KNiBr3 (P63/mmc) (compare: mixture) was studied in PBE against the same mixture, where its PBE energy relative to the mixture of competing phases equals 26 meV per atom.
orthorhombic IrOsO4 (Pmmm) was studied in DFT (PBEsol), where its magnetic moment per atom equals 0.0 μB/atom.
Within r2SCAN+D4, Bi2TeI (R-3m) is found to have a density of 7.30 g/cc, an E_hull (compound itself excluded from the hull) of 8 meV per atom and a density of states at the Fermi level of 0.01 per eV per atom.
Within r2SCAN+rVV10, Nb3Co3Sb4 (I-43d) is found to have a magnetic moment per atom of 0.0 μB/atom.
Within DFT (r2SCAN), rhombohedral U2ON (R-3m) is found to have an enthalpy of formation of -2.1 eV/atom.
Within r2SCAN+rVV10, orthorhombic HgCdTe2 (Pbam) is found to have an enthalpy of formation of -0.3 eV/atom.
Within DFT (PBE), LiFe2P2 (I4/mmm) is found to have a V/N of 13 Å³/atom.
BaAl2O4 (P6322) was studied in DFT (r2SCAN), where its density equals 4.07 g/cc, its E_hull (compound itself excluded from the hull) equals -21 meV per atom and its crystal binding energy relative to isolated atoms equals 6.26 eV/atom. Experiment gives BaAl2O4 (P63) a density of 3.99 g/cm³.
Within DFT (PBE), KPt2Te2 (I4/mmm) is found to have a magnetic moment per atom of 0.0 μB/atom.
tetragonal LaCdAlO4 (I4mm) was studied in DFT (r2SCAN), where its density equals 6.74 g/cc, its E_hull (compound itself excluded from the hull) equals 113 meV per atom and its crystal binding energy relative to isolated atoms equals 5.68 eV/atom.
Within r2SCAN+rVV10, trigonal Th2O3I2 (P-3m1) is found to have an enthalpy of formation of -3.1 eV/atom.
hexagonal Zr6CoTl2 (P-62m) was studied in DFT (r2SCAN), where its density equals 8.62 g/cc, its E_hull (compound itself excluded from the hull) equals 12 meV per atom, its crystal binding energy relative to isolated atoms equals 4.98 eV/atom and its density of states at the Fermi level equals 0.80 per eV per atom.
RbGeH3 (Pnma) (gap: HSE06, wavelength: 589, thickness: 500) was studied in an independent-particle absorption spectrum (r2SCAN+rVV10, shifted to HSE06's gap), where its calculated absorption onset relative to the band gap equals 0.13 eV, its real refractive index (589 nm) equals 1.99 and its birefringence at 589 nm equals 0.055.
Within r2SCAN+U, FeB2O3F2 (Cmc21) is found to have a density of 3.37 g/cc and an E_hull (compound itself excluded from the hull) of 16 meV per atom.
orthorhombic rubidium lead trichloride (Pnma) was studied in hybrid DFT (HSE06), where its calculated band gap E_g equals 4.1 eV.
Within DFT (r2SCAN), hexagonal GdC6 (P6/mmm) is found to have a V/N of 11 Å³/atom.
Within DFT (r2SCAN), Cu5Fe3S6Cl2 (I-43m) is found to have a density of 4.24 g/cc, an E_hull (compound itself excluded from the hull) of -10 meV per atom and a crystal binding energy relative to isolated atoms of 3.93 eV/atom.
Within DFT (PBE), cubic UNiSb (F-43m) is found to have a density of 10.64 g/cc, a crystal binding energy relative to isolated atoms of 4.89 eV/atom and a density of states at the Fermi level of 1.444 per eV per atom.
tetragonal RbTl2Al2F9 (P4bm) was studied in DFT (r2SCAN), where its calculated minimum vertical gap between the valence and conduction bands equals 4.29 eV.
Ba3PtS5 (P63/mcm) was studied in r2SCAN+rVV10, where its V/N equals 25 Å³/atom.
tetragonal LaFe2Ge2 (I4/mmm) was studied in DFT (PBE), where its V/N equals 18 Å³/atom.
tetragonal Mn2SnO6 (P4_2/mnm) was studied in DFT (PBE), where its largest site-resolved magnetic moment equals 2.33 Bohr magnetons, its μ_0M_s equals 0.00 T and its lowest energy among non-FM spin configurations, referenced to FM equals -74 meV per magnetic atom.
tetragonal Ba2YO3Cl (P4/nmm) was studied in DFT (r2SCAN), where its magnetic moment per atom equals 0.0 μB/atom.
orthorhombic GaIrS3 (Cmc2_1) was studied in r2SCAN+rVV10, where its magnetic moment per atom equals 0.0 μB/atom.
rhombohedral SiTe4 (R-3m) was studied in PBE+D3, where its density equals 6.55 g/cc and its density of states at the Fermi level equals 0.36 per eV per atom.
monoclinic Tl2MnCrCl6 (P2_1/c) was studied in r2SCAN+U, where its V/N equals 25 Å³/atom.
Be2PtS3 (P-4m2) was studied in the RPA on the volume (on PBEsol's orbitals), where its RPA equilibrium volume equals 15.71 Å³/atom.
Within G0W0 from r2SCAN, monoclinic Na2Ca3Si3O10 (C2/c) is found to have a calculated difference between the direct and fundamental G0W0 band gaps without excitonic effects of 0.10 eV.
Within hybrid DFT (HSE06), hexagonal Nd2(O2)3 (P6/m) (remark: 4f levels left out) is found to have a calculated band gap E_g of 4.5 eV.
Within DFT (r2SCAN), tetragonal RbFe2P2 (I4/mmm) is found to have a V/N of 21 Å³/atom.
rhombohedral CdPdCl6 (R3) was studied in r2SCAN+rVV10, where its decomposition energy per Cl2 released equals 0.89 eV per molecule and its mass loss as Cl2 in the first decomposition step equals 8.2 %.
Within r2SCAN linear response, mean field, KMnCl3 (Pm-3m) (transition: Néel) is found to have a molecular-field Néel point from a linear-response calculation of 229 K.